{"compound": "lead cadmium selenide PbCdSe2", "space_group": "P3m1, No. 156", "system": "neutral cadmium on the lead site (Cd_Pb) (site 2 of 2), 32-atom host supercell", "method": "r²SCAN+rVV10", "calculated widest DOS gap near the Fermi level EF [eV]": 1.158, "calculated occupied-unoccupied gap [eV]": 1.158}